{"formula": "Rb2PtI4Br2", "sg": "I4/mmm, #139", "xc": "r2SCAN+rVV10", "avg. Bader vol. (Rb) [Å3]": 29.2, "avg. Bader vol. (Pt) [Å3]": 17.6, "avg. Bader vol. (I) [Å3]": 44.3, "avg. Bader vol. (Br) [Å3]": 36.5}
{"formula": "NaLaScSbO6", "sg": "Pc", "xc": "r²SCAN", "avg. Bader vol. (Na) [Å3]": 8.4, "avg. Bader vol. (La) [Å3]": 17.8, "avg. Bader vol. (Sc) [Å3]": 8.2, "avg. Bader vol. (Sb) [Å3]": 8.7, "avg. Bader vol. (O) [Å3]": 13.8}
{"formula": "Rb2UOCl5", "sg": "I4mm, #107", "xc": "r2SCAN+U", "avg. Bader vol. (Rb) [Å3]": 30.2, "avg. Bader vol. (U) [Å3]": 17.3, "avg. Bader vol. (O) [Å3]": 22.5, "avg. Bader vol. (Cl) [Å3]": 34.1}
{"formula": "Sc4Pd3Al", "sg": "P4/mmm, #123", "xc": "r²SCAN", "avg. Bader vol. (Sc) [Å3]": 11.3, "avg. Bader vol. (Pd) [Å3]": 25.3, "avg. Bader vol. (Al) [Å3]": 25.4}
{"formula": "Ag3Au", "sg": "Pmmm, #47", "xc": "r²SCAN", "avg. Bader vol. (Ag) [Å3]": 16.6, "avg. Bader vol. (Au) [Å3]": 19.5}
{"formula": "Hf2Al3Si2", "sg": "C2/m, #12", "xc": "r²SCAN", "avg. Bader vol. (Hf) [Å3]": 15.1, "avg. Bader vol. (Al) [Å3]": 12.8, "avg. Bader vol. (Si) [Å3]": 22.8}
{"formula": "Na3InBr6", "sg": "P-31c, #163", "xc": "r2SCAN+rVV10", "avg. Bader vol. (Na) [Å3]": 9.7, "avg. Bader vol. (In) [Å3]": 15.1, "avg. Bader vol. (Br) [Å3]": 40.9}
{"formula": "La3RuGa", "sg": "Pnma", "xc": "r²SCAN", "avg. Bader vol. (La) [Å3]": 26.4, "avg. Bader vol. (Ru) [Å3]": 29.7, "avg. Bader vol. (Ga) [Å3]": 32.7}
{"formula": "Cs3CdI5", "sg": "Pnma, #62", "xc": "r2SCAN+rVV10", "avg. Bader vol. (Cs) [Å3]": 41.0, "avg. Bader vol. (Cd) [Å3]": 21.6, "avg. Bader vol. (I) [Å3]": 56.0}
{"formula": "SrAgAuZn2", "sg": "Imm2, #44", "xc": "r²SCAN", "avg. Bader vol. (Sr) [Å3]": 19.2, "avg. Bader vol. (Ag) [Å3]": 22.6, "avg. Bader vol. (Au) [Å3]": 28.2, "avg. Bader vol. (Zn) [Å3]": 18.5}
{"formula": "Ti6C3ON2", "sg": "C2/m, #12", "xc": "r²SCAN", "avg. Bader vol. (Ti) [Å3]": 7.8, "avg. Bader vol. (C) [Å3]": 12.2, "avg. Bader vol. (O) [Å3]": 11.0, "avg. Bader vol. (N) [Å3]": 11.7}
{"formula": "Ti3RuS6", "sg": "R-3, #148", "xc": "r²SCAN", "avg. Bader vol. (Ti) [Å3]": 9.0, "avg. Bader vol. (Ru) [Å3]": 13.9, "avg. Bader vol. (S) [Å3]": 21.7}
{"formula": "FeZr6Cl14", "sg": "Cmce, #64", "xc": "r2SCAN+rVV10", "avg. Bader vol. (Fe) [Å3]": 20.8, "avg. Bader vol. (Zr) [Å3]": 13.3, "avg. Bader vol. (Cl) [Å3]": 29.5}
{"formula": "La2YPd2", "sg": "P4/mbm, #127", "xc": "r²SCAN", "avg. Bader vol. (La) [Å3]": 24.6, "avg. Bader vol. (Y) [Å3]": 24.4, "avg. Bader vol. (Pd) [Å3]": 29.3}
{"formula": "BaBiO(AsO4)", "sg": "P-1, #2", "xc": "r²SCAN", "avg. Bader vol. (Ba) [Å3]": 24.1, "avg. Bader vol. (Bi) [Å3]": 22.6, "avg. Bader vol. (As) [Å3]": 7.9, "avg. Bader vol. (O) [Å3]": 16.7}
{"formula": "MgGe4V2O12", "sg": "P1", "xc": "r2SCAN+U", "avg. Bader vol. (Mg) [Å3]": 5.1, "avg. Bader vol. (Ge) [Å3]": 7.7, "avg. Bader vol. (V) [Å3]": 8.2, "avg. Bader vol. (O) [Å3]": 14.7}
{"formula": "Sc3O2S2", "sg": "C2/m", "xc": "r²SCAN", "avg. Bader vol. (Sc) [Å3]": 9.7, "avg. Bader vol. (O) [Å3]": 14.3, "avg. Bader vol. (S) [Å3]": 26.9}
{"formula": "Ti5Fe4Cu", "sg": "P4/mmm, #123", "xc": "r²SCAN", "avg. Bader vol. (Ti) [Å3]": 10.0, "avg. Bader vol. (Fe) [Å3]": 16.5, "avg. Bader vol. (Cu) [Å3]": 17.0}
{"formula": "wurtzite AgI", "xc": "r2SCAN+rVV10", "avg. Bader vol. (Ag) [Å3]": 25.2, "avg. Bader vol. (I) [Å3]": 43.3}
{"formula": "ScVO3", "sg": "Pnma", "xc": "r2SCAN+U", "avg. Bader vol. (Sc) [Å3]": 8.6, "avg. Bader vol. (V) [Å3]": 7.7, "avg. Bader vol. (O) [Å3]": 11.8}
{"formula": "La6BiTe5", "sg": "C2/m, #12", "xc": "r2SCAN+rVV10", "avg. Bader vol. (La) [Å3]": 24.9, "avg. Bader vol. (Bi) [Å3]": 45.7, "avg. Bader vol. (Te) [Å3]": 43.0}
{"formula": "Pt5TlSi", "sg": "P4/mmm, #123", "xc": "r²SCAN", "avg. Bader vol. (Pt) [Å3]": 18.2, "avg. Bader vol. (Tl) [Å3]": 15.8, "avg. Bader vol. (Si) [Å3]": 7.1}
{"formula": "Pd3Au2In2", "sg": "C2/m, #12", "xc": "r²SCAN", "avg. Bader vol. (Pd) [Å3]": 16.8, "avg. Bader vol. (Au) [Å3]": 19.5, "avg. Bader vol. (In) [Å3]": 15.5}
{"formula": "Ag3Al5", "sg": "Amm2, #38", "xc": "r²SCAN", "avg. Bader vol. (Ag) [Å3]": 20.3, "avg. Bader vol. (Al) [Å3]": 14.1}